First-principles data

| compound | space group | system | functional | remark | top zone-centre optical mode [1/cm] |
|---|---|---|---|---|---|
| YbCd2P2 | P-3m1 | - | r²SCAN | without LO-TO splitting | 252 |
| Mn2Ni5Co | P3m1 | - | MEAM (force field) | without LO-TO splitting | 286 |
| Pb3Hg4Se2Te5 | R3m | - | SevenNet-0 (machine-learned potential) | without LO-TO splitting | 134 |
| ordered Ga0.8Al0.2As | I-4 | +1% equibiaxial strain in (001) | r²SCAN | without LO-TO splitting | 348 |